## AgInTiS₃ in No. 63, (010) surface plane, 15.1 Å thick layer
GGA-PBEsol results
workfunction: 4.39 eV

## Ti₅Cu in No. 65, (100) surface plane, 4.0 Å thick layer
TM results
workfunction: 3.78 eV

## Au5Sn in R32, (10-10) surface, 4.4 Å film
r²SCAN results
workfunction: 4.84 eV

## Zr₄AgZn in No. 123, (110) surface plane, 9.2 Å thick layer
BEEF-vdW results
workfunction: 4.14 eV

## Ca2Fe2Ge2N in C2/m, (010) surface, 3.9 Å film
GGA-PBEsol results
workfunction: 3.70 eV

## La₃NTeSe in No. 11, (110) surface plane, 11.4 Å thick layer
HSE03 results
workfunction: 2.60 eV

## PdPt₃Ge₂ in No. 26, (010) surface plane, 15.2 Å thick layer
GGA-PBEsol results
workfunction: 4.97 eV

## NpS₂ in No. 129, (001) surface plane, 22.4 Å thick layer
PBEsol+SOC results
workfunction: 4.44 eV

## TiNiSi2 in P4/nmm, (101) surface, 9.8 Å film
GGA-PBEsol results
workfunction: 4.87 eV

## HfSbS₄, P on the S site (P(S)) (next to 2 Hf and 1 Sb) in a sheet, 1 in every 24 substituted
r²SCAN results
workfunction: 6.01 eV

## SrMgAu₂Ga₂ in No. 164, (10-10) surface plane, 7.7 Å thick layer
HSE06 results
workfunction: 3.41 eV

## NbPt3, (100) film, about 9 Å thick, with Au for the outermost Pt
GGA-PBEsol results
workfunction: 5.14 eV

## LaZnSi in No. 109, (110) surface plane, 7.5 Å thick layer
GGA-PBEsol results
workfunction: 3.45 eV

## Au₄Ag₃Al in No. 123, (110) surface plane, 8.4 Å thick layer
optB88-vdW results
workfunction: 4.92 eV

## ordered Zr₀.₅Ti₀.₅SeTe, neutral Ti-on-Te antisite (Ti(Te)) in a sheet, 36-atom simulation cell
LDA results
remark: doubtful
workfunction: 4.90 eV

## LaIr₂Al₂, (100) film, about 8 Å thick, orientation given in the ordered crystal's axes, with cadmium in place of the outermost aluminum
LDA results
workfunction: 4.30 eV

## Mn2ZrGe2 in I4/mmm, (100) surface, 5.6 Å film
LDA results
workfunction: 4.33 eV

## Ni₃Si₄ in No. 12, (010) surface plane, 3.6 Å thick layer
LDA results
workfunction: 5.03 eV

## MoPt₅Cu₄ in No. 123, (110) surface plane, 7.8 Å thick layer
GGA-PBEsol results
workfunction: 5.20 eV

## Rh4Ni3Ge in I4/mmm, (100) surface, 7.6 Å film
HSE06 results
remark: doubtful
workfunction: 4.74 eV

## Ta2MoPd in P4/mmm, (110) surface, 9.1 Å film
r²SCAN+SOC results
workfunction: 4.59 eV

## LaAuZn₂In in No. 119, (100) surface plane, 4.4 Å thick layer
HSE06 results
workfunction: 3.86 eV

## Ag₈Sn₃ in No. 12, (100) surface plane, 9.1 Å thick layer
r²SCAN results
workfunction: 4.26 eV

## VWTaC₃ in No. 156, (11-20) surface plane, 6.1 Å thick layer
r²SCAN results
workfunction: 4.36 eV